Computed values

Task: estimate the r²SCAN+rVV10 result for H2O adsorbed on hydroxylated monoclinic ZrO2(001), with 7.5 bridging OH per nm² (coverage 0.93 per nm², intact).
Answer: min. d(O–Zr), adsorbate O to surface Zr 2.38 angstrom, r_min(H···O), hydrogen bond O–H···O with adsorbate as H donor 2.17 angstrom and largest O-H bond length change upon adsorption 0.016 angstrom